Simulation summary

spinel ZnIn<sub>2</sub>O<sub>4</sub>(100) in No. 227
functional: r2SCAN
surface formation energy: 1.10 J/m²

Al<sub>2</sub>SeS<sub>2</sub>(110) in No. 109
functional: r2SCAN
surface formation energy: 0.53 J/m²

HgSc2O4 in C2/m, (100) surface
functional: r2SCAN
surface formation energy: 0.58 J/m²

cadmium rhodium sulfide (CdRh<sub>2</sub>S<sub>4</sub>) in No. 227, (100) facet
functional: r2SCAN
surface formation energy: 0.93 J/m²

Ho5CuS4 in C2/m, (31-2) surface
functional: r2SCAN
surface formation energy: 0.83 J/m²

GeTe<sub>2</sub>(101) in No. 122
functional: r2SCAN+rVV10
remark: may be polar
surface formation energy: 0.48 J/m²

TbZnAl intermetallic in No. 194, (0001) facet
functional: r2SCAN
surface formation energy: 1.33 J/m²

wulfenite (PbMoO<sub>4</sub>) in No. 88, (123) facet
functional: r2SCAN
surface formation energy: 0.33 J/m²